1. step Mo((CH3)3CN)2(N(CH3)2)2* ⟶ Mo((CH3)3CN)2(CH3NCH2)(N(CH3)2)* + H* over Mo(321) bearing 5.4 × 10¹⁴ CH3 cm⁻², in-plane cell area 1.67 nm²: harmonic transition-state theory on RPBE//rev-vdW-DF2 (remark: the barrier may be far too high, as the path may not begin at the reactant's lowest pose; the layer rearranges into a higher form than its reference, and a lower one may exist; the search may have missed a lower arrangement of the layer; may be too fast, as any rise to the separated fragments isn't counted) log10 of the reactive sticking probability at 300 °C, assuming no blocking by the layer -59.4
2. surface reaction CH3CH2I* → CH2CH2I* + H* over Ru(0001) at a chd coverage of 1.9 per nm², 1.59 nm² cell, chd: 1,3-cyclohexadiene: harmonic transition-state theory on RPBE//rev-vdW-DF2 (remark: any barrier to entering the layer is left out; only an estimate, as no saddle converged; may be too fast, as any rise to the separated fragments isn't counted; a reactant or product has no intact minimum; further bonds break past the saddle) log10 of the reactive sticking probability at 300 °C, assuming no blocking by the layer -14.3
3. reaction Ni(Me-amd)2* → Ni(Me-amd)* + Me-amd* on Al/Ni-terminated NiAl(110) precovered with 5.5 C2H5 per nm², 1.64 nm² cell, Me-amd: N,N'-dimethylacetamidinate: harmonic transition-state theory on rev-vdW-DF2 (remark: this method missed its lab check on clean surfaces' barriers; the barrier may be far too high, as the path may not begin at the reactant's lowest pose; counts from the reactant's rearranged layer; the top may be too high, as its layer is in a higher form than the reactant's; the search may have missed a lower arrangement of the layer; the barrier may be far too high, as the top wasn't joined to the reactant; getting through the layer probably has a higher barrier; no saddle, as the path falls straight to the products; may be too fast, as any rise to the separated fragments isn't counted) log10 of the reactive sticking probability at 300 °C, assuming no blocking by the layer -13.4
4. reaction Rh(Me-amd)(CO)2* → Rh(Me-amd)(CO)* + CO* on Rh(111) precovered with 6.4 CH3 per nm², 1.57 nm² cell, Me-amd: N,N'-dimethylacetamidinate: harmonic transition-state theory on RPBE//rev-vdW-DF2 (remark: the saddle has no imaginary mode on a rigid slab; any barrier to entering the layer is left out; may be too fast, as any rise to the separated fragments isn't counted) log10 of the reactive sticking probability at 300 °C, assuming no blocking by the layer -9.3
5. reaction Ni(acac)2* → Ni(acac)* + acac* on Ni/Si-terminated NiSi(111) precovered with 3.9 CH3 per nm², 1.54 nm² cell, acac: acetylacetonate: harmonic transition-state theory on rev-vdW-DF2 (remark: this method missed its lab check on clean surfaces' barriers; the path may rise further; a lower path may have been missed; any barrier to entering the layer is left out; only an estimate, as no saddle converged; may be too fast, as any rise to the separated fragments isn't counted; DFT didn't follow the whole path) log10 of the reactive sticking probability at 300 °C, assuming no blocking by the layer 0.0